Task: estimate the ωB97M-V//ωB97X-D3(BJ) result for the formation of the OsO⁺/Cl⁻ ion pair in electron collisions with free OsOCl molecules (remark: not checked against measurements; a ground state's spin is unsure).
Answer: thermodynamic threshold energy at 0 K 10.00 eV

Q: What does r2SCAN+rVV10 with HSE06 band edges give for a tungsten interstitial defect (W$_{\mathrm{i}}$) in h-BN (Δμ$_{i}$ = 0 for all elements, relative to the elemental phases) (remark: a lower state may be missing; not checked against measurements)?
A: The formation energy for E$_{F}$ in the middle of the band gap is 6.50 eV and the stable charge state q at midgap E$_{F}$ is 0.00 e.

Q: What does DFT-r2SCAN give for interstitial H in wurtzite BeO (space group P63mc) (in its lowest form at each charge) (remark: not checked against measurements)?
A: The transition level ε(1-/1+) measured from the VBM is 4.65 eV, the rate of change with pressure of E$_{T}$ − E$_{V}$ for the (+1/-1) level is 6 meV/GPa and the pressure dependence of the (+1/-1) level depth below E$_{C}$, d(E$_{C}$ − E$_{T}$)/dP is 43 meV/GPa.

Task: estimate the binary-encounter-Bethe (BEB) theory on Hartree-Fock orbitals with an ωB97M-V threshold result for gaseous WF5(OtBu) (name: (tert-butoxo)pentafluorotungsten) (remark: not checked against measurements; Hartree-Fock's electronic state may differ from DFT's).
Answer: electron-impact TICS at 12 eV 0.0316 Å², electron-impact TICS at 15 eV 0.486 Å², electron-impact TICS at 20 eV 2.79 Å², electron-impact TICS at 30 eV 8.69 Å², electron-impact TICS at 50 eV 15.0 Å² and electron-impact TICS at 70 eV 17.4 Å²

Q: What does r2SCAN+rVV10 give for pseudomorphic Ti on TiN(111), θ_O = 1 ML on the sites of the next N plane?
A: The in-plane biaxial strain relative to the film's own bulk hcp (0001) (positive = tensile) is 2.0 %.

Q: What does PBEsol ΔSCF on r2SCAN+rVV10 geometries give for a C atom (in C2H5S; bonded to 2 H, C and S) of reacted EtSH (split into C2H5S (on Mo) and H (on Mo)) on p(2×1)-O/Mo(110) (0.5 ML, threefold hollow) (coverage 0.89 × 10¹⁴ cm⁻²) (remark: not checked against measurements; other products may be lower)?
A: The core-level C 1s binding-energy shift (relative to C bonded to 2 H, C and S in gaseous EtSH, after adding the adsorbate-free surface's work function) is -1.77 eV.

Q: What does scalar-relativistic PBE0 give for the isolated neutral H–Ne diatomic system (lowest electronic state found, relative to the separated-atom limit) (remark: not checked against measurements)?
A: The interaction energy at a separation of 2 Å is 0.154 eV, the interaction energy at a separation of 2.2 Å is 0.077 eV and the interaction energy at a separation of 2.4 Å is 0.037 eV.

Task: estimate the PBE0-D3(BJ) result for the gas-phase reaction ZnMe(OtBu) → ZnMe + OtBu.
Answer: Zn-L bond length in the reactant (L = leaving ligand, bound through O) 1.769 Å, sum of Wiberg-Mayer bond orders to the leaving ligand 0.41, relaxed bond stiffness (inverse compliance) of the bond being cleaved 334 N/m, Bader charge of the leaving ligand in the reactant -0.64 e and ΔE$_{elec}$ for dissociation into unrelaxed fragments 373 kJ/mol

Task: estimate the LAK ΔSCF on r2SCAN geometries result for an In atom (with a share of the trapped electrons; neighbours O at 2.09, 2.09 and 2.11 Å; nearest metal Ga at 2.61 Å; 2.21 Å from the defect) at an O vacancy holding one H (charge -1; as H on metal; the missing O was bonded to 3 In and 1 Ga; nearest metals In at 2.2 Å, In at 2.2 Å, Ga at 2.6 Å, In at 2.9 Å and In at 3.0 Å) in amorphous indium gallium zinc oxide with an atomic ratio of In:Ga:Zn = 4:1:1 (remark: not checked against measurements; a learned potential made the glass; metals trap two of the electrons, and in HSE06 such forms are almost never as stable as charge +1; includes a lasting rearrangement of the glass; without the cell's charged background, about 0.2 eV higher per unit of positive charge).
Answer: ΔE$_{B}$(In 3d) with respect to the pristine-film In average -0.26 eV

Q: What does DFT-r2SCAN give for Cl on O's site in amorphous InGaZnO4 of low density (5.24 g/cm³) (charge -1, as a chloride ion, with two electrons trapped near it, with Cl bonded to Ga at 2.24 Å, In at 2.77 Å) (remark: a learned potential made the glass; in a larger cell the conduction band may take its electrons)?
A: The highest harmonic vibrational frequency of the defect atoms (host fixed) is 330 1/cm and the q$_{Bader}$ of that Cl is -0.68 e.

Task: estimate the transition-state theory on RPBE with r2SCAN+rVV10's prefactor result for an Ir monomer on Ag(111) (remark: the same calculation in r2SCAN+rVV10 missed its lab check on barriers; only a scale, as the barrier is under 3 kT).
Answer: adatom hop rate per path along the easy diffusion direction at 25 °C 1.3e+12 s⁻¹, adatom hop rate per path along the easy diffusion direction at 100 °C 1.4e+12 s⁻¹, adatom hop rate per path along the easy diffusion direction at 250 °C 1.4e+12 s⁻¹ and adatom hop rate per path along the easy diffusion direction at 400 °C 1.5e+12 s⁻¹

Task: estimate the TASK on r2SCAN geometries result for F-doped SnO$_{2}$ (P42/mnm, 1.56% of O sites substituted, 8.6×10²⁰ cm⁻³) (neutral dopants arranged periodically, fixed undoped r2SCAN cell, without spin-orbit interaction) (remark: not checked against measurements).
Answer: electron Fermi energy referenced to the conduction band edge 1.027 eV

Task: estimate the r2SCAN+rVV10//rev-vdW-DF2 result for the reaction Ir(CH2CHCH2)(CO)2* → Ir(CO)2* + CH2CHCH2* on Ir(211) (remark: the same calculation in rev-vdW-DF2 missed its lab check).
Answer: reaction barrier measured from the adsorbed reactant 0.32 eV

Task: estimate the r2SCAN+rVV10//rev-vdW-DF2 result for atomic P adsorbed on Ru/Si-terminated CsCl-type RuSi(110) (remark: the same calculation in rev-vdW-DF2 missed its lab check).
Answer: energy of formation from PH$_{3}$(g) and H$_{2}$(g) -0.80 eV

Q: What does rev-vdW-DF2 give for the band of the rock of NH2 bonded to Si (2 modes per cell) at the reacting site after the step N-H* + Hf(NEtMe)4 → N-Hf(NEtMe)3* + HNEtMe on NH$_{2}$-terminated α-cristobalite SiO$_{2}$(101) (4.9 NH$_{2}$/nm²) (1.6 nm² supercell) (remark: such values missed their lab check in r2SCAN+rVV10; one of several forms of this termination; the product may have lower forms)?
A: The intensity-weighted average harmonic wavenumber is 873 1/cm.

Q: What does B2GP-PLYP-D3(BJ)//ωB97X-D3(BJ) give for the gas-phase dissociation Al(NEt2)2 → Al(NEt2) + NEt2 (remark: not checked against measurements)?
A: The ΔE$_{diss}$(0 K) is 1.99 eV.

Task: estimate the DD-r2SCAN result for magnesium on a lattice site (Mg$_{\mathrm{Si}}$) in diamond cubic Si (space group Fd-3m, #227) (spin magnetic moments of 1 and 0 μB in charge states -1 and -2, respectively) (remark: the carrier changes its orbital on the way; from an extrapolated curve; such barriers missed their lab check, and real ones can be far lower).
Answer: classical hole capture barrier at charge -2 from the configuration coordinate diagram 1.02 eV

Q: What does DFT-PBEsol give for carbon at the coincidence-lattice interface of ruthenium (0001) with the titanium-terminated (111) face of TiN (area per solute 1.01 nm², supercell with 16:13 surface cells, rotation angle 13.9°, in-plane strains in TiN of 0.3% and 0.3%) (remark: the same calculation in r2SCAN missed its lab check; an idealized interface, with no sites tried inside the TiN; the conductor would break within itself first)?
A: The Rice-Wang ΔW$_{sep}$ per solute, solute retained on the cleaved Ru surface (< 0 embrittling) is 0.38 eV.

Task: estimate the DFT-HSE06 result for free-standing monolayer 2H-WS2.
Answer: calculated band gap 2.36 eV

Task: estimate the DFT-r2SCAN result for a silicon dopant on a hafnium site (Si$_{\mathrm{Hf}}$) in monoclinic HfO$_{2}$ (lowest-energy structure taken separately for each charge) (remark: not checked against measurements).
Answer: relaxation volume of the defect with charge +1, electron chemical potential at the VBM -4.5 Å^3 and relaxation volume for q = +1, E$_{F}$ at the CBM -3.7 Å^3

Task: estimate the DFT-PBEsol result for m-phase ZrO$_{2}$ (P21/c) containing yttrium at 6.25% and niobium at 6.25% of all cations (-2% biaxial strain relative to the polar phase's (001) plane, lowest-energy orientation for this phase, one Zr$_{28}$Y$_{2}$Nb$_{2}$O$_{64}$ SQS cell) (remark: not checked against measurements).
Answer: energy difference from the polar Pca2_1 film, E − E$_{film}$(Pca2_1) -35.9 meV per formula unit

Task: estimate the PBEsol on r2SCAN geometries result for diffusion of interstitial ruthenium in NbN (space group P-6m2, #187) (remark: not checked against measurements).
Answer: migration barrier within the (001) plane 1.69 eV, migration barrier in all three dimensions 2.38 eV and solution energy at the highest saddle point, relative to bulk Ru 12.18 eV

Task: estimate the harmonic transition-state theory on optB88-vdW//rev-vdW-DF2 result for the reaction CHOH* → CH* + OH* on Ru(0001) (remark: the same calculation in rev-vdW-DF2 missed its lab check on barriers).
Answer: log₁₀ of the forward rate constant k$_{f}$ (s⁻¹) at 200 °C 10.4, log₁₀ of the forward rate constant k$_{f}$ (s⁻¹) at 300 °C 10.9, log₁₀ of the forward rate constant k$_{f}$ (s⁻¹) at 400 °C 11.3 and log10 k$_{b}$ (s⁻¹ per site, unit coverages) at 300 °C -0.6

Task: estimate the DD-PBE0 result for the H2O/2OH defect from one additional water molecule in amorphous In-Ga-Zn-O (cation composition 1:3:6) (at a site beside a void where it rests at charge 0 as two hydroxyls, with O bonded to Zn at 1.95 Å, Zn at 1.99 Å, Ga at 2.29 Å, and O bonded to Zn at 1.95 Å, Zn at 2.02 Å, Fermi level at the conduction band minimum, against water vapour) (remark: a learned potential made the glass; not checked against measurements, and a related check on crystals missed; without dispersion; one site in one model).
Answer: charged-state formation energy (q = 0) -0.59 eV

Q: What does DFT-r2SCAN give for a hydrogen interstitial defect complexed with an oxygen dopant on an arsenic site (H$_{\mathrm{i}}$–O$_{\mathrm{As}}$) in zinc-blende AlAs (lowest-energy structure taken separately for each charge) (remark: not checked against measurements)?
A: The lowest of the three principal elastic dipole components, charge +2, Fermi level pinned to the VBM (positive = lattice dilation) is -4.4 eV, the middle of the three eigenvalues of the elastic dipole P, charge state q = +2, Fermi level pinned at the VBM, P > 0 for expansion is 4.0 eV and the largest principal value of the elastic dipole tensor in charge state +2 with the Fermi level at the VBM (positive for lattice expansion) is 5.3 eV.

Task: estimate the r2SCAN+rVV10 result for single Re atom on free-standing graphene with a six-atom vacancy (one ring removed) whose 6 edge atoms are each terminated by one H (at its adsorption site) (remark: this method missed its lab check).
Answer: magnitude of z relative to the sheet midplane 1.76 Å

Q: What does r2SCAN+rVV10 give for MoO2Cl2 adsorbed on a full inhibitor layer of (dimethylamino)trimethylsilane (bound by SiMe3(NMe2) + H* → SiC3H9* + C2H7N; 3.9 per nm²), less one molecule per cell, on a-Ta$_{2}$O$_{5}$ (4.7 OH/nm²) (1.27 nm² surface unit cell) (remark: one patch of a glass that a learned potential made; the slab has a lower form)?
A: The shortest distance from the molecule's Cl to the surface's H is 2.55 Å, the shortest distance from the molecule's O to the surface's H is 1.73 Å, the shortest distance from the molecule's Mo to the surface's O is 2.16 Å, the vertical distance of the precursor's Mo above the undisturbed layer's highest heavy atom is -0.1 Å and the total Bader charge of the adsorbed molecule is -0.14 e.

Q: What does DFT-r2SCAN give for substitutional N at the O site in a-InGaZnO with In:Ga:Zn = 1:4:1 (O site originally coordinated by two Ga at 1.81 and 1.87 Å and one Zn at 1.94 Å) (remark: a learned potential made the glass; not checked against measurements, and a related check on crystals missed; a single hole may be bound too weakly; one site in one model)?
A: The correlation energy U is 0.43 eV.

Q: What does HSE06 (relaxed in HSE06) give for substitutional F at the O site in a-InGaZnO with In:Ga:Zn = 5:1:6 (O site, defect-free cell: d(O–Zn) = 1.99, 2.12 Å, d(O–In) = 2.05, 2.31 Å) (remark: a learned potential made the glass; not checked against measurements; one site in one model; includes a lasting rearrangement of the glass)?
A: The transition level ε(1-/1+) measured down from the CBM is -1.19 eV.

Task: estimate the a collision-limit estimate on ωB97M(2)//PBE0-D3(BJ) result for the gas-phase reaction TaF5(C2H4) → TaF5 + C2H4 (remark: not checked against measurements).
Answer: log10 of the upper-bound first-order rate constant (s⁻¹) in the high-pressure limit at 200 °C 12.4

Task: estimate the ωB97M-V/SMD//B3LYP-D4 result for the aqueous oxidation of the Si-H bond of SiH(SiH3)2-H (a cluster model of silicon) by H2O2 with NH3 (multi-step oxidation pathway, 3 extra explicit waters, 1 mol L⁻¹ pre-associated etchant) (remark: this method missed its lab check).
Answer: ΔE‡_elec(gas) contribution to ΔG‡ (25 °C) 66.3 kJ/mol, ΔΔG‡_solv (continuum model, 25 °C) -9.3 kJ/mol, vibrational zero-point term in the activation Gibbs energy at T = 25 °C 3.0 kJ/mol, thermal enthalpy term ΔH‡_therm of the Gibbs energy of activation at 25 °C 0.4 kJ/mol and activation entropy term −TΔS‡ at 25 °C 52.5 kJ/mol

Q: What does ωB97M-V//ωB97X-D3(BJ) give for the formation of the CF$_{3}$CHFCF$_{2}$⁺/F⁻ ion pair in electron collisions with free CF$_{3}$CHFCF$_{3}$ molecules (parent molecule: 1,1,1,2,3,3,3-heptafluoropropane) (remark: not checked against measurements)?
A: The thermodynamic threshold energy at 0 K is 10.59 eV.